Calculated properties

Task: estimate the r2SCAN + spin-orbit coupling result for ReZrSi (P-62m) (r2SCAN-optimized geometry).
Answer: areal ballistic conductance for transport normal to the (0001) plane 0.297 ×10¹⁵ S/m², areal ballistic conductance for transport normal to the (10-10) plane 0.127 ×10¹⁵ S/m², areal ballistic conductance for transport normal to the (11-20) plane 0.131 ×10¹⁵ S/m² and areal ballistic conductance for transport normal to the (10-11) plane 0.272 ×10¹⁵ S/m²

Q: What does RPBE//r2SCAN+rVV10 give for the reaction SiH4(g) + H* → SiH3* + H2(g) (exchange with a surface group; the molecule's H atom bonds to the surface group's H atom, and the rest of the molecule stays on the surface) at a surface P atom on H-covered 2×2 InP(001) surface (each dimer carrying one hydrogen atom, supercell area 1.39 nm²) (remark: not checked against measurements)?
A: The binding energy before reaction (negative if bound) is 0.20 eV, the reaction energy ΔE, separated reactants → separated products is 0.46 eV, the energy change from separated reactants to products still adsorbed on the surface is 0.45 eV and the desorption energy of the gaseous product is 0.01 eV.

Q: What does r2SCAN+rVV10 give for wurtzite-phase ZnO(0001), hydroxylated at 5.6 bridging OH per nm², with a subsequently adsorbed load of 7.4 HCl per nm² (lateral cell area of 1.08 nm²) (remark: a rebuilt layer, which a real surface needn't reach; from a provisional projection; the polar slab has an unscreened field)?
A: The initial mean ICOHP of intact Zn–O backbonds, surface Zn later bonded to 1 added Cl is -1.85 eV and the mean ICOHP of the intact Zn–O back bonds after modification, for surface Zn bonded to 1 added Cl is -1.71 eV.

Task: estimate the r²SCAN result for interstitial H at the Si core of the basal 30° Shockley partial in SiC (P63mc) (4H polytype, Burgers vector 1/3⟨1-100⟩, line along ⟨11-20⟩, glide plane (0001), core structure: glide set, with its core atoms paired along the line, one defect per 12.3 Å of line) (remark: this method missed its lab check in Si).
Answer: dislocation binding energy for a Fermi level 0.44 eV above the valence band maximum, positive if attractive 1.55 eV and dislocation binding energy for a Fermi level 2.44 eV above the valence band maximum, positive if attractive 0.27 eV

Q: What does PBE0-D3(BJ)//ωB97X-D3(BJ) give for the appearance of I⁺ from gaseous MnI(CO) under electron impact (co-products: Mn(CO) + 2 e⁻) (remark: not checked against measurements; includes a large, rough spin-orbit shift; a ligand is only loosely held, with no true bond)?
A: The thermochemical threshold E_th(0 K) is 13.63 eV.

Task: estimate the r²SCAN result for an O vacancy (charge +1) in a-GaZnO (Ga:Zn = 1:2) (remark: not checked against measurements; a learned potential made the glass; such forms are almost never the stable ones; some sites may ionize in a larger cell; some sites aren't minima in HSE06).
Answer: mean overall electron spin resonance rms line width due to In, Ga and H hyperfine structure across 26 sites 49.3 mT, minimum standard deviation of the full EPR spectrum due to In, Ga and H hyperfine coupling among 26 sites 1.1 mT, standard deviation σ of the entire electron paramagnetic resonance spectrum due to indium, gallium and hydrogen hyperfine splittings, largest of 26 sites 143.0 mT and 1σ dispersion across 26 sites of the root-mean-square width of the complete electron paramagnetic resonance spectrum from In, Ga and H hyperfine couplings 36.4 mT

Task: estimate the r2SCAN+rVV10 result for polar orthorhombic HfO₂ (space group Pca2_1) with 6.25% of the cations replaced by Sc and 3.12% by W (relaxed lattice parameters and positions (zero stress), one Hf₂₉Sc₂WO₆₄ SQS, no configurational averaging) (remark: not checked against measurements).
Answer: computed bandgap (counting any defect levels) 2.9 eV

Task: estimate the rev-vdW-DF2//r2SCAN+rVV10 result for H₂O adsorbed on the hydroxylated (010) surface of β-Ga₂O₃ bearing 5.8 terminal OH/nm² and 5.8 bridging OH/nm² (molecular adsorption, coverage 0.73 nm⁻²) (remark: not checked against measurements).
Answer: adsorption energy, negative when adsorption is favourable -0.77 eV